DFT results

| compound | space group | theory | result |
|---|---|---|---|
| AgC₂N₃ | Pnma | r2SCAN+rVV10 | average Bader charge of Ag 0.69 e; average Bader charge of C 1.82 e; average Bader charge of N -1.44 e |
| Rb3LiZn2F8 | P-3m1 | r²SCAN | average Bader charge of Rb 0.91 e; average Bader charge of Li 0.93 e; average Bader charge of Zn 1.43 e; average Bader charge of F -0.81 e |
| Y₂PtGe₆ | Cmce | r²SCAN | average Bader charge of Y 1.69 e; average Bader charge of Pt -1.31 e; average Bader charge of Ge -0.34 e |
| Ca2MgPt3Zn4 | P-4m2 | r²SCAN | average Bader charge of Ca 1.43 e; average Bader charge of Mg 1.53 e; average Bader charge of Pt -1.53 e; average Bader charge of Zn 0.04 e |
| ScMn₂B₂ | I4/mmm | r²SCAN | average Bader charge of Sc 1.63 e; average Bader charge of Mn 0.29 e; average Bader charge of B -1.10 e |
| La₂Ir₄Ga₃Ge | P4̄m2 | r²SCAN | average Bader charge of La 1.67 e; average Bader charge of Ir -1.23 e; average Bader charge of Ga 0.45 e; average Bader charge of Ge 0.26 e |
| YZr2RhPt2Zn3 | Amm2 | r²SCAN | average Bader charge of Y 1.71 e; average Bader charge of Zr 1.72 e; average Bader charge of Rh -1.22 e; average Bader charge of Pt -1.90 e; average Bader charge of Zn -0.04 e |
| Li₂MgSiSe₄ | Pmn2₁ | r²SCAN | average Bader charge of Li 0.88 e; average Bader charge of Mg 1.65 e; average Bader charge of Si 2.29 e; average Bader charge of Se -1.43 e |
| K₂CdZn₂Te₄ | C2/m | r2SCAN+rVV10 | average Bader charge of K 0.81 e; average Bader charge of Cd 0.71 e; average Bader charge of Zn 0.59 e; average Bader charge of Te -0.88 e |
| Rh₂CuSi | Fm3̄m | r²SCAN | average Bader charge of Rh -0.53 e; average Bader charge of Cu 0.28 e; average Bader charge of Si 0.79 e |
| Ba₂ZnGa | R3m | r2SCAN+rVV10 | average Bader charge of Ba 0.87 e; average Bader charge of Zn -0.54 e; average Bader charge of Ga -1.02 e |
| Ca₈La | I4/mmm | r²SCAN | average Bader charge of Ca 0.51 e; average Bader charge of La -3.75 e |
| FeZn | Pmma | r²SCAN | average Bader charge of Fe 0.08 e; average Bader charge of Zn -0.08 e |
| La₂NiGaSe₅ | Cmc2₁ | r²SCAN | average Bader charge of La 1.80 e; average Bader charge of Ni 0.28 e; average Bader charge of Ga 1.07 e; average Bader charge of Se -0.99 e |
| Cm(OH)₂Br | P2₁/m | r²SCAN | mean net Bader charge per curium atom 2.17 e; average Bader charge of O -1.30 e; average Bader charge of H 0.58 e; average Bader charge of Br -0.72 e |
| NdMgNi4 | F-43m | r²SCAN | average Bader charge of Nd 1.24 e; average Bader charge of Mg 1.52 e; average Bader charge of Ni -0.69 e |
| La2Cu2GeSi | P-6m2 | r²SCAN | average Bader charge of La 1.56 e; average Bader charge of Cu -0.44 e; average Bader charge of Ge -1.14 e; average Bader charge of Si -1.10 e |
| Mn₂IrPt₉ | P4/mmm | r²SCAN | average Bader charge of Mn 1.12 e; average Bader charge of Ir 0.17 e; average Bader charge of Pt -0.27 e |
| Ca₂YbSbO₆ | Pc | r²SCAN | average Bader charge of Ca 1.59 e; average Bader charge of Yb 2.16 e; average Bader charge of Sb 3.04 e; average Bader charge of O -1.40 e |
| Ac₂Br₅ | P2₁/m | r2SCAN+rVV10 | average Bader charge of Ac 1.87 e; average Bader charge of Br -0.75 e |
| Co₂Sn₃ | R3̄c | r²SCAN | average Bader charge of Co -0.41 e; average Bader charge of Sn 0.27 e |
| V₃W₃B₈ | Pmm2 | r²SCAN | average Bader charge of V 1.27 e; average Bader charge of W 0.74 e; average Bader charge of B -0.75 e |
| Y₆Fe₂Sn | Immm | r²SCAN | average Bader charge of Y 1.07 e; average Bader charge of Fe -2.02 e; average Bader charge of Sn -2.39 e |
| Tl₃NpI₂Br₆ | C2/m | r2SCAN+U | average Bader charge of Tl 0.71 e; average Bader charge of Np 2.17 e; average Bader charge of I -0.36 e; average Bader charge of Br -0.59 e |
| YHf₂Ir₂ | I4/mmm | r²SCAN | average Bader charge of Y 1.76 e; average Bader charge of Hf 1.45 e; average Bader charge of Ir -2.33 e |
| FePd₃Au | C2/c | r²SCAN | average Bader charge of Fe 0.87 e; average Bader charge of Pd -0.17 e; average Bader charge of Au -0.35 e |
| Ti₈Al₄CN₃ | P3̄m1 | r²SCAN | average Bader charge of Ti 1.39 e; average Bader charge of Al -0.85 e; average Bader charge of C -2.03 e; average Bader charge of N -1.89 e |
| Bi3InSe6 | Cmc21 | r2SCAN+rVV10 | average Bader charge of Bi 1.20 e; average Bader charge of In 1.12 e; average Bader charge of Se -0.79 e |
| La2Pd3Ga4Al | P-4m2 | r²SCAN | average Bader charge of La 1.58 e; average Bader charge of Pd -1.06 e; average Bader charge of Ga -0.25 e; average Bader charge of Al 1.04 e |
| Nb₄AuC₃ | P6₃/mmc | r²SCAN | average Bader charge of Nb 1.64 e; average Bader charge of Au -0.98 e; average Bader charge of C -1.86 e |
| Ba₂Pt₃AgZn₄ | P4̄m2 | r²SCAN | average Bader charge of Ba 1.31 e; average Bader charge of Pt -1.18 e; average Bader charge of Ag -0.28 e; average Bader charge of Zn 0.30 e |
| Nb₁₂SnSb₃ | Pmmm | r²SCAN | average Bader charge of Nb 0.37 e; average Bader charge of Sn -0.97 e; average Bader charge of Sb -1.14 e |